Q: What does HSE06 give for MgTi5N6 [C2/m, No. 12]?
A: The mean density of states in a window of roughly ±0.4 eV centred on EF is 0.237 states/eV per atom.

Q: What does rVV10 give for Bi substituting for S (site 4 of 4) in Ta2WVS8 [P-6m2] (1 in 24)?
A: The mean density of states in a window of roughly ±0.4 eV centred on EF is 0.572 states/eV per atom, the spin polarisation near the Fermi level is -8.08 % and the highest spin moment of any atom is 0.872 μB.

Task: estimate the HSE06 result for a neutral V_Nb center (site 3 of 5) in Nb12Al3Sn [Pmmm, No. 47] (32-atom cell).
Answer: mean density of states in a window of roughly ±0.4 eV centred on EF 0.864 states/eV per atom

Task: estimate the PBEsol result for Re substituting for Mn in In2CuMnS4 [I-42m] (1 in 4).
Answer: mean density of states in a window of roughly ±0.4 eV centred on EF 0.371 states/eV per atom, spin polarisation near the Fermi level -28.76 %, total magnetic moment per cell 13.48 μB and highest spin moment of any atom 4.016 μB

Task: estimate the HSE12 result for Ru3PtGa4 [R-3m, No. 166].
Answer: mean density of states in a window of roughly ±0.4 eV centred on EF 0.182 states/eV per atom

Task: estimate the LDA result for Y4Ir4Ga [C2/m, No. 12].
Answer: mean density of states in a window of roughly ±0.4 eV centred on EF 0.586 states/eV per atom

Task: estimate the PBEsol result for a Ga_Pt center (next to 8 Al, 1 Cu, 4 Ni and 1 Pt) in Pt2Ni3CuAl6 [Cm, No. 8] (1 in 6).
Answer: mean density of states in a window of roughly ±0.4 eV centred on EF 0.280 states/eV per atom

Q: What does HSE06 give for a Ni_Al center (8-fold site) in Pd5Al3 [Pbam, No. 55] (1 in 12)?
A: The mean density of states in a window of roughly ±0.4 eV centred on EF is 0.201 states/eV per atom.

Task: estimate the optB86b-vdW result for Sc2IrO6 [P42/mnm, No. 136].
Answer: mean density of states in a window of roughly ±0.4 eV centred on EF 0.613 states/eV per atom

Task: estimate the r2SCAN result for a neutral V_Ga center (site 2 of 2) in Ag2Ga3Al6 [R-3m, No. 166] (44-atom cell).
Answer: mean density of states in a window of roughly ±0.4 eV centred on EF 0.351 states/eV per atom

Q: What does HISS give for an I_Te center (site 1 of 4) in WTiMo2Te8 [P-6m2, No. 187] (1 in 24)?
A: The mean density of states in a window of roughly ±0.4 eV centred on EF is 0.208 states/eV per atom.

Task: estimate the PBEsol result for AgZn4In [F-43m, No. 216] (remark: doubtful).
Answer: mean density of states in a window of roughly ±0.4 eV centred on EF 0.354 states/eV per atom

Q: What does r2SCAN give for a neutral V_Nb center (site 1 of 2) in Nb3WMo4 [P4/mmm, No. 123] (32-atom cell)?
A: The mean density of states in a window of roughly ±0.4 eV centred on EF is 0.666 states/eV per atom.

Task: estimate the r2SCAN+SOC result for TiZnIn2 [P4/mmm, No. 123].
Answer: mean density of states in a window of roughly ±0.4 eV centred on EF 0.353 states/eV per atom

Task: estimate the SG4 result for an Y_Sc center in ScAu2Zn [Fm-3m, No. 225] (1 in 8).
Answer: mean density of states in a window of roughly ±0.4 eV centred on EF 0.460 states/eV per atom

Task: estimate the PBEsol result for a Sb_Sn center (next to 4 Ge) in Sn2Si4CGe5 [R3, No. 146] (25% Sb).
Answer: mean density of states in a window of roughly ±0.4 eV centred on EF 0.260 states/eV per atom

Q: What does AM05 give for Mn4As6S3 [R3m] (remark: doubtful: the average over energy may be far from the value at the Fermi level itself, and can even change the other way)?
A: The mean density of states in a window of roughly ±0.4 eV centred on EF is 0.344 states/eV per atom.

Q: What does MVS give for A15 Nb3Te?
A: The mean density of states in a window of roughly ±0.4 eV centred on EF is 0.495 states/eV per atom.

Q: What does HSE06 give for Sn substituting for Ga in Nb10Ga6C [P-31m] (1 in 12)?
A: The mean density of states in a window of roughly ±0.4 eV centred on EF is 0.396 states/eV per atom.

Q: What does r2SCAN+SOC give for Ti5Al2C3 MAX phase?
A: The mean density of states in a window of roughly ±0.4 eV centred on EF is 0.328 states/eV per atom.

Q: What does r2SCAN+SOC give for a neutral C interstitial in Ca4HfNb3N8 [R-3m] (32-atom cell)?
A: The mean density of states in a window of roughly ±0.4 eV centred on EF is 0.219 states/eV per atom.

Q: What does r2SCAN give for Zr10Ga6C [P-31m, No. 162]?
A: The mean density of states in a window of roughly ±0.4 eV centred on EF is 0.762 states/eV per atom.

Task: estimate the HSE06 result for Sr2Pt3PdAl4 [P-4m2].
Answer: mean density of states in a window of roughly ±0.4 eV centred on EF 0.394 states/eV per atom

Task: estimate the PBEsol result for an Ag_Cd center (site 1 of 2) in Ba2Cd2Sb3 [C2/m, No. 12] (25% Ag).
Answer: mean density of states in a window of roughly ±0.4 eV centred on EF 0.366 states/eV per atom

Task: estimate the r2SCAN+SOC result for Ru substituting for Nb (site 2 of 2) in NbSe2 [P63/mmc] (1 in 16).
Answer: mean density of states in a window of roughly ±0.4 eV centred on EF 0.490 states/eV per atom

Task: estimate the LDA result for MnPt4Zn3 [Pmmm, No. 47].
Answer: mean density of states in a window of roughly ±0.4 eV centred on EF 0.306 states/eV per atom, spin polarisation near the Fermi level -1.62 % and highest spin moment of any atom 3.686 μB

Q: What does r2SCAN+SOC give for an In_Ag center in Ba3Au3Ag2 [P21/m, No. 11] (1 in 8)?
A: The mean density of states in a window of roughly ±0.4 eV centred on EF is 0.491 states/eV per atom.

Task: estimate the OFR2 result for a neutral Sb_Cu center (site 1 of 2) in Pd5Cu2Sb [Fmmm, No. 69] (32-atom cell).
Answer: mean density of states in a window of roughly ±0.4 eV centred on EF 0.496 states/eV per atom

Task: estimate the PBEsol result for MgNiSi [P4/nmm, No. 129].
Answer: mean density of states in a window of roughly ±0.4 eV centred on EF 0.512 states/eV per atom

Q: What does HISS give for a neutral V_Si center (site 6 of 10) in Sn3GeSi10 [Cm, No. 8] (42-atom cell)?
A: The mean density of states in a window of roughly ±0.4 eV centred on EF is 0.156 states/eV per atom.

Q: What does HISS give for a Ni_Pt center (5-fold site) in SrPt3Ga4 [P4/mmm, No. 123] (16.7% Ni)?
A: The mean density of states in a window of roughly ±0.4 eV centred on EF is 0.349 states/eV per atom.

Q: What does r2SCAN give for a neutral V_In center (site 1 of 2) in In5Ga3Te8 [I4/mmm, No. 139] (32-atom cell)?
A: The mean density of states in a window of roughly ±0.4 eV centred on EF is 0.369 states/eV per atom.